DFT results

* CdS(100) (F-43m) grown on InGaAs<sub>2</sub>(001) (P-4m2) [zincblende (100)], fit 4: HSE06 hybrid DFT (remark: not checked against measurements) valence band offset of CdS with respect to InGaAs<sub>2</sub> -1.17 eV, conduction band offset of CdS with respect to InGaAs<sub>2</sub> 0.35 eV
* MoSe<sub>2</sub>(0001) (P6<sub>3</sub>/mmc) grown on TiO<sub>2</sub>(110) (P4<sub>2</sub>/mnm): r2SCAN+rVV10 with HSE06 band edges valence band offset of MoSe<sub>2</sub> with respect to TiO<sub>2</sub> 2.51 eV, conduction band offset of MoSe<sub>2</sub> with respect to TiO<sub>2</sub> 0.54 eV
* GaSb(110) (F-43m) grown on Si<sub>2</sub>CN<sub>4</sub>(100) (Aea2): r2SCAN+rVV10 with HSE06 band edges valence band offset of GaSb with respect to Si<sub>2</sub>CN<sub>4</sub> 2.03 eV, conduction band offset of GaSb with respect to Si<sub>2</sub>CN<sub>4</sub> -3.12 eV
* Bi<sub>2</sub>O<sub>3</sub>(010) (P2<sub>1</sub>/c) grown on MoSe<sub>2</sub>(0001) (P6<sub>3</sub>/mmc): r2SCAN+rVV10 with HSE06 band edges valence band offset of Bi<sub>2</sub>O<sub>3</sub> with respect to MoSe<sub>2</sub> -0.47 eV
* P-4m2 InGaAs2(112) [zincblende (110)] on I-42d AgInSe2(110), fit 2: HSE06 hybrid DFT (remark: not checked against measurements) valence band offset of InGaAs<sub>2</sub> with respect to AgInSe<sub>2</sub> 0.54 eV, conduction band offset of InGaAs<sub>2</sub> with respect to AgInSe<sub>2</sub> 0.24 eV
* AgInS<sub>2</sub>(101) (I-42d) grown on Sr<sub>4</sub>As<sub>2</sub>O(110) (I4/mmm): r2SCAN+rVV10 with HSE06 band edges valence band offset of AgInS<sub>2</sub> with respect to Sr<sub>4</sub>As<sub>2</sub>O -1.01 eV, conduction band offset of AgInS<sub>2</sub> with respect to Sr<sub>4</sub>As<sub>2</sub>O -1.30 eV
* AlSb(110) (F-43m) grown on SrBi<sub>2</sub>O<sub>4</sub>(100) (C2/m): r2SCAN+rVV10 with HSE06 band edges valence band offset of AlSb with respect to SrBi<sub>2</sub>O<sub>4</sub> 3.39 eV, conduction band offset of AlSb with respect to SrBi<sub>2</sub>O<sub>4</sub> 1.41 eV
* RuAs<sub>2</sub>(101) (Pnnm) grown on CoO(100) (Fm-3m): r2SCAN+rVV10 with HSE06 band edges valence band offset of RuAs<sub>2</sub> with respect to CoO 0.95 eV, conduction band offset of RuAs<sub>2</sub> with respect to CoO -1.67 eV
* ZnTe(110) (F-43m) grown on GaSb(110) (F-43m): r2SCAN+rVV10 with dielectric-dependent hybrid r2SCAN band edges valence band offset of ZnTe with respect to GaSb -0.88 eV; vs observed: the interface of GaSb with ZnTe: valence band offset = 0.34 eV (GaSb's edge is the higher, (110) face, crystalline ZnTe on GaSb(110), photoemission)
* F-43m SiGe(110) on P-4m2 AlInP2(112) [zincblende (110)], fit 2: HSE06 hybrid DFT (remark: not checked against measurements) valence band offset of SiGe with respect to AlInP<sub>2</sub> 0.90 eV, conduction band offset of SiGe with respect to AlInP<sub>2</sub> -0.26 eV
* HfO<sub>2</sub>(100) (Pca2<sub>1</sub>) grown on CaMoO<sub>4</sub>(001) (I4<sub>1</sub>/a): r2SCAN+rVV10 with HSE06 band edges valence band offset of HfO<sub>2</sub> with respect to CaMoO<sub>4</sub> 0.37 eV, conduction band offset of HfO<sub>2</sub> with respect to CaMoO<sub>4</sub> 1.59 eV
* CuAlTe<sub>2</sub>(001) (I-42d) grown on CuI(100) (F-43m), fit 2: r2SCAN+rVV10 with dielectric-dependent hybrid r2SCAN band edges (remark: not checked against measurements) valence band offset of CuAlTe<sub>2</sub> with respect to CuI 0.16 eV, conduction band offset of CuAlTe<sub>2</sub> with respect to CuI -0.54 eV